- the gas-phase dissociative electron attachment e⁻ + CH2(SiCl3)2 → SiCl3CH2SiCl2 + Cl⁻, parent molecule: bis(trichlorosilyl)methane: CCSD(T)//ωB97X-D3(BJ) (remark: not checked against measurements) thermodynamic threshold (T = 0 K) 1.25 eV